{"compound": "La9Al3N2", "space_group": "P-3m1, trigonal", "system": "Cd on the Al site (Cd_Al) (site 2 of 2), 1/6 substitution", "method": "hybrid DFT (HSE06)", "N(E) within ~0.4 eV of E_F [states/eV per atom]": 0.634}
{"compound": "Ni5Ru3Si12", "space_group": "C222, orthorhombic", "method": "DFT (r2SCAN)", "N(E) within ~0.4 eV of E_F [states/eV per atom]": 0.453}
{"compound": "SnPtS2Te2", "space_group": "Imm2, orthorhombic", "method": "DFT (r2SCAN)", "V/N [A^3/atom]": 27}
{"compound": "Ir2PbGe", "space_group": "Pmc21", "method": "PET-OMAD-S (machine-learned potential)", "remark": "doubtful: the cell and its end members may not have kept one structure", "enthalpy of mixing ΔH_mix from the Pnma end members IrGe and IrPb [meV atom⁻¹]": 100.1}
{"compound": "La5Ga2Sn", "space_group": "I4/mcm, tetragonal", "system": "neutral H at an interstitial site (H_i), 32-atom supercell, elemental reference states", "method": "DFT-PBEsol", "defect formation enthalpy ΔH_f [eV]": -0.9}
{"compound": "La2Cu3Si", "space_group": "P63/mmc", "method": "SOGGA", "N(E) within ~0.4 eV of E_F [states/eV per atom]": 0.459}
{"compound": "CoCu4", "system": "(0001) surface slab, approximately 10 Å thick, {111} in cubic notation, with silver replacing the outermost copper", "method": "PBEsol+DMFT", "maximum long-time d-shell magnetic moment in the paramagnetic phase [μ_B]": 0.992, "maximum equal-time d-shell moment [μ_B]": 1.641, "quasiparticle mass renormalization": 2.649}
{"compound": "LaNiZn", "space_group": "P-62m, hexagonal", "method": "MS-B86bl", "N(E) within ~0.4 eV of E_F [states/eV per atom]": 0.657}
{"compound": "Nb3S4", "space_group": "P63/m, hexagonal", "system": "Sb on the Nb site (Sb_Nb), 1/12 substitution", "method": "TM", "remark": "doubtful: it includes the strain energy of another functional's geometry", "substitutional energy [eV]": 4.1}
{"compound": "Pt4Ni", "space_group": "I4/m", "system": "(110) surface, 4.3 Å film", "method": "hybrid DFT (HSE06)", "work function [eV]": 5.1}
{"compound": "(110) TiTaNbRh surface", "space_group": "F-43m, cubic", "system": "6.7 Å thick film", "method": "GAM", "remark": "doubtful: it includes the strain energy of another functional's geometry", "surface energy per unit area [J/m²]": 2.7}
{"compound": "(100) uranium nitride chloride surface", "space_group": "P4/nmm, tetragonal", "system": "11.4 Å thick film", "method": "DFT-PBEsol", "largest on-site spin moment [μ_B]": 1.581}
{"compound": "Ti4RhPd", "space_group": "P4/mmm", "system": "neutral Rh vacancy, 54-atom cell, from the pure elements", "method": "vdW-DF2", "remark": "doubtful: it includes the strain energy of another functional's geometry", "defect formation enthalpy ΔH_f [eV]": 2.1}
{"compound": "In3GaAs4", "space_group": "Pm-3m, cubic", "method": "DFT-PBEsol", "formation energy from the elements [eV/atom]": 0.0}
{"compound": "Mg2Zn4Se3Te3", "space_group": "Cm, monoclinic", "system": "neutral Se vacancy defect (Vac_Se) (site 2 of 3), 36-atom supercell, elemental reference states", "method": "DFT (r2SCAN)", "defect formation enthalpy ΔH_f [eV]": 3.9}
{"compound": "(11-20) Co2NiAl3 surface", "space_group": "P3m1, trigonal", "system": "4.0 Å thick film", "method": "DFT (r2SCAN)", "N(E) within ~0.2 eV of E_F [states/eV per atom]": 0.644, "degree of spin polarisation around E_F [%]": -16.53, "largest on-site spin moment [μ_B]": 2.014}
{"compound": "K3H2Cl", "space_group": "P-3m1", "method": "DFT (r2SCAN)", "V/N [A^3/atom]": 26}
{"compound": "(110) Sc5CoAg4 surface", "space_group": "P4/mmm, tetragonal", "system": "4.6 Å thick film", "method": "r2SCAN+rVV10", "remark": "doubtful", "total magnetic moment per atom [μB per atom]": 0.1}
{"compound": "(010) Fe2NiB surface", "space_group": "Pnma, orthorhombic", "system": "9.8 Å thick film", "method": "DFT (LDA)", "N(E) within ~0.2 eV of E_F [states/eV per atom]": 0.832, "degree of spin polarisation around E_F [%]": -27.89, "largest on-site spin moment [μ_B]": 2.696}
{"compound": "HfTiS2Se2", "space_group": "C2/m, monoclinic", "method": "HSE06+D3", "a-axis length [Å]": 13.66, "unit cell dimension b [Å]": 3.576, "unit-cell parameter c [Å]": 6.184, "ρ [g/cm^3]": 5.527, "mean distance to the closest neighbouring atom [Å]": 2.486, "interaxial angle β in the conventional cell [°]": 116.9}
{"compound": "Ir6Al2B", "system": "(111) surface slab, thickness ≈ 9 Å, indices referred to the ordered cell, Ga substituted for the outermost Al", "method": "HSEsol", "calculated VBM–CBM gap [eV]": 0.0}
{"compound": "(10-10) CoAl5 surface", "space_group": "P-3m1, trigonal", "system": "9.7 Å thick film", "method": "DFT (LDA)", "remark": "doubtful", "work function [eV]": 4.2}
{"compound": "Cd3Zn3SSe5", "space_group": "P3m1, trigonal", "system": "In on the Cd site (In_Cd) (site 3 of 3), 1/9 substitution", "method": "DFT-PBEsol", "substitutional energy [eV]": 0.9}
{"compound": "h-tungsten trioxide", "space_group": "P63/mcm, hexagonal", "system": "neutral W vacancy defect (Vac_W), in the oxygen-rich limit, using a cell of 24 atoms", "method": "DFT (r2SCAN)", "defect formation enthalpy ΔH_f [eV]": 4.3}